DFT results

Pb2P3O10 in Cm by r2SCAN meta-GGA -> number of 6s electrons per lead atom in filled states 1.8, mean energy of the filled lead 6s states measured from the Fermi level -4.89 eV, number of 6p electrons per lead atom in filled states 0.8, mean energy of the filled lead 6p states measured from the Fermi level -3.99 eV, number of 3p electrons per phosphorus atom in filled states 1.1, mean energy of the filled phosphorus 3p states measured from the Fermi level -5.58 eV
Ca2MnAsO6 in P21/m by r2SCAN+U -> effective mass of electrons 1.20 m_e
Zn(VO)2(PO4)2 in Fdd2 by r2SCAN+U -> number of 3d electrons per zinc atom in filled states 10, barycentre of the filled part of the Zn 3d band referenced to the valence band edge Ev -5.77 eV, number of 3d electrons per vanadium atom in filled states 2.9, barycentre of the filled part of the V 3d band referenced to the valence band edge Ev -3.20 eV, number of 3p electrons per phosphorus atom in filled states 1.0, barycentre of the filled part of the P 3p band referenced to the valence band edge Ev -6.23 eV
CrTiTaO6 in P42nm by r2SCAN+U -> average QTAIM atomic volume of Cr 7.7 Å^3, average QTAIM atomic volume of Ti 6.8 Å^3, average QTAIM atomic volume of Ta 8.9 Å^3, average QTAIM atomic volume of O 12.2 Å^3
Mg2HfPd2 in Cmmm by r2SCAN meta-GGA -> total DOS at the Fermi energy calculated with SOC 0.47 per eV per atom
CaV2O4 in R3m by r2SCAN+U -> ∂Eg/∂p -13.2 meV/GPa, calculated band-gap deformation potential dE_g/d ln V 1.96 eV, calculated rate of change of the minimum vertical gap with the natural logarithm of volume 1.75 eV, logarithmic derivative of the magnetic moment with respect to volume 0.26, bulk modulus (K) 148 GPa
C8H14ClN3O4 in P-1 by r2SCAN+rVV10 -> mean atomic volume 9.1 Å³/atom
NaMgBi in P4/nmm by r2SCAN+rVV10 -> effective mass of holes in the a–b plane 0.27 m_e, c-axis hole effective mass 1.4 m_e